First-principles data

When the gas-phase dissociative ionization e⁻ + RuF2(NH2) → RuF2⁺ + NH2 + 2 e⁻ is calculated with r2SCAN-D4//ωB97X-D3(BJ) (remark: not checked against measurements; a ground state's spin is unsure), the thermochemical threshold E_th(0 K) is 12.37 eV.
We ran r2SCAN-D4//ωB97X-D3(BJ) on dissociative electron capture by gaseous InFBr to give InBr⁻ and atomic fluorine (remark: not checked against measurements) and found that its thermochemical threshold E_th(0 K) is 2.31 eV.
We ran PBE0-D3(BJ)//ωB97X-D3(BJ) on electron attachment to an isolated C2F5COF molecule with dissociation into neutral CF2CFO and the CF3⁻ anion (parent molecule: pentafluoropropionyl fluoride) (remark: not checked against measurements) and found that its thermochemical threshold E_th(0 K) is 1.78 eV.
We ran CCSD(T)//ωB97X-D3(BJ) on the gas-phase ion-pair formation e⁻ + InH2(NEt2) → InH(NEt2)⁺ + H⁻ + e⁻ (remark: not checked against measurements) and found that its thermochemical threshold E_th(0 K) is 8.34 eV.
When the gas-phase dissociative ionization e⁻ + Ge(OEt) → Ge + OEt⁺ (rearranged) + 2 e⁻ is calculated with CCSD(T)//ωB97X-D3(BJ) (remark: not checked against measurements; an atom's spin-orbit lowering may be too small), the thermochemical threshold E_th(0 K) is 10.03 eV.
When e + ZrH2F → H + ZrHF+ + 2e (dissociative ionization, gas phase) is calculated with ωB97M-V//ωB97X-D3(BJ) (remark: not checked against measurements), the thermochemical threshold E_th(0 K) is 10.12 eV.
We ran B2GP-PLYP-D3(BJ)//ωB97X-D3(BJ) on the gas-phase dissociative ionization e⁻ + MoCp(NH2) → MoCp⁺ + NH2 + 2 e⁻ (remark: not checked against measurements) and found that its thermochemical threshold E_th(0 K) is 10.05 eV.
We ran r2SCAN-D4//ωB97X-D3(BJ) on the gas-phase dissociative ionization e⁻ + GeMe3(OSiMe3) → GeMe2(OSiMe3) + CH3⁺ + 2 e⁻ (remark: not checked against measurements) and found that its thermochemical threshold E_th(0 K) is 13.31 eV.
When dissociative electron attachment to gas-phase TiF4(AsH3) producing TiF4⁻ and AsH3 is calculated with PBE0-D3(BJ)//ωB97X-D3(BJ) (remark: not checked against measurements), the thermochemical threshold E_th(0 K) is -1.43 eV.
We ran PBE0-D3(BJ)//ωB97X-D3(BJ) on the gas-phase ion-pair formation e⁻ + InMeI2 → InMeI⁺ + I⁻ + e⁻ (remark: not checked against measurements) and found that its thermochemical threshold E_th(0 K) is 6.52 eV.
When dissociative electron attachment to gas-phase TiCl3(OH) producing TiCl3⁻ and OH is calculated with PBE0-D3(BJ)//ωB97X-D3(BJ) (remark: not checked against measurements), the thermochemical threshold E_th(0 K) is 2.22 eV.
When Cl⁻ production by DEA to gas-phase RuCl2(OH) with RuCl(OH) as the neutral fragment is calculated with CCSD(T)//ωB97X-D3(BJ) (remark: not checked against measurements; a ground state's spin is unsure), the thermochemical threshold E_th(0 K) is -0.95 eV.
When neutral loss of SiH3 on electron ionization of gaseous Si(SiH3)3 (products: Si(SiH3)2⁺ + SiH3 + 2 e⁻) is calculated with B2GP-PLYP-D3(BJ)//ωB97X-D3(BJ) (remark: not checked against measurements), the thermochemical threshold E_th(0 K) is 10.43 eV.
When the gas-phase ion-pair process e⁻ + Ge(OH)2 → Ge(OH)⁺ + OH⁻ + e⁻ is calculated with r2SCAN-D4//ωB97X-D3(BJ) (remark: not checked against measurements), the thermochemical threshold E_th(0 K) is 9.82 eV.
We ran ωB97M-V//ωB97X-D3(BJ) on e + NbOBr2 → O + NbBr2+ + 2e (dissociative ionization, gas phase) (remark: not checked against measurements) and found that its thermochemical threshold E_th(0 K) is 15.16 eV.
When the gas-phase ion-pair formation e⁻ + Si(NH2)(NMe2)3 → Si(NMe2)3⁺ + NH2⁻ + e⁻ is calculated with ωB97M-V//ωB97X-D3(BJ) (remark: not checked against measurements), the thermochemical threshold E_th(0 K) is 8.94 eV.